Calculated properties

Compound; System; Theory; Remark; Electron affinity (EA) [eV]
In3GaSe4; sheet, +4% biaxial strain in its plane; HSE06@PBE; -; 4.51
HfS2; sheet, +3% biaxial strain in its plane; HSE06@PBE; -; 4.54
CrPS4 (chromium thiophosphate); ultrathin sheet; r2SCAN+rVV10; -; 4.84
SnSe2 (tin diselenide); ultrathin sheet, biaxially strained in plane by +1.5%; DFT-PBE; -; 5.33
MoS2SeTeW; ultrathin sheet, +1.6% uniaxial strain along the shortest lattice vector; DFT-PBE; doubtful; 4.39
HfS3; sheet, on the lattice of TiS3; DFT-PBEsol; -; 5.10
SnGeSSe; sheet; SCAN; doubtful; 3.77
Hf2S3Se; ultrathin sheet, uniaxially strained in-plane by +1.5%, normal to a shortest lattice vector; DFT-PBE; -; 5.05
BrGe2P; ultrathin sheet, biaxially strained in plane by +1%; DFT (r2SCAN); -; 4.29
PbCl2; sheet, on the lattice of PbBr2; DFT-PBEsol; -; 4.33
CdSe2Sn; ultrathin sheet; DFT-PBE; doubtful; 3.79
BN (boron nitride); ultrathin sheet, biaxially strained in plane by +0.75%; HSE06@PBE; -; 0.99
Hf2S6Ti; ultrathin sheet, biaxially strained in plane by +0.5%; vdW-DF; -; 5.67
BiSb5Se9; ultrathin sheet, uniaxially strained in-plane by +0.8%, normal to a shortest lattice vector; DFT-PBEsol; -; 5.00
GeSSe; ultrathin sheet; DFT-PBE; doubtful; 5.96
S6Sn2Zr; ultrathin sheet; DFT-PBE; -; 5.69
CdCl4Zn; ultrathin sheet, biaxially strained in plane by +2.4%; DFT (LDA); -; 4.12
GaN (gallium nitride); ultrathin sheet; PBEsol+D3; -; 3.38
Bi3SbTe6; ultrathin sheet, biaxially strained in plane by +1%; DFT (LDA); -; 4.55
Ba3SO6; sheet; DFT-PBE; -; 1.38
BiS3Sb3Te3; ultrathin sheet, biaxially strained in plane by +6%; LAK; doubtful; 4.57
MoSe8W3; ultrathin sheet, biaxially strained in plane by +1%; DFT-PBE; -; 3.81
WMoSe4; sheet; DFT-PBEsol; -; 3.81
S3SeW2; ultrathin sheet, biaxially strained in plane by +4%; PBE0@PBE; doubtful; 4.09